Simulation summary

Calculations on Sc-doped wurtzite GaN with Sc on 8.33% of cation sites ((0001) film at +3% biaxial strain, one quasi-random Ga44Sc4N48 cell, single domain) with r2SCAN+rVV10 (remark: not checked against measurements) yield an elastic modulus C11 of 293 GPa, an elastic modulus C12 of 99 GPa, an elastic modulus C13 of 95 GPa, an elastic modulus C33 of 292 GPa and an elastic modulus C44 of 97 GPa.
With r²SCAN, we obtain for Gd/Nb co-substituted Pca2₁ HfO$_{2}$ (Gd on 6.25% of cation sites, Nb on 6.25% of cation sites) (stress-free, one quasi-random Hf28Gd2Nb2O64 cell, single domain, axis 1 the long one and 3 along the polarization as counted from fluorite) (remark: not checked against measurements) an elastic modulus C11 of 358 GPa, an elastic modulus C22 of 401 GPa, an elastic modulus C33 of 391 GPa, an elastic modulus C23 of 129 GPa, an elastic modulus C13 of 105 GPa and an elastic modulus C12 of 137 GPa.
With r2SCAN+rVV10, we obtain for wurtzite GaN with Sc on 50% of the cation sites ((0001) film at +1% biaxial strain, one quasi-random Ga24Sc24N48 cell, single domain) (remark: not checked against measurements) an elastic modulus C11 of 262 GPa, an elastic modulus C12 of 150 GPa, an elastic modulus C13 of 129 GPa, an elastic modulus C33 of 133 GPa and an elastic modulus C44 of 91 GPa.
Calculations on wz-GaN:Li,P with 12.5% Li and 12.5% P as percentages of all cation sites (stress-free, one quasi-random Ga36Li6P6N48 cell, single domain) with r2SCAN+rVV10 (remark: not checked against measurements) yield an elastic modulus C11 of 290 GPa, an elastic modulus C12 of 107 GPa, an elastic modulus C13 of 81 GPa, an elastic modulus C33 of 305 GPa and an elastic modulus C44 of 81 GPa.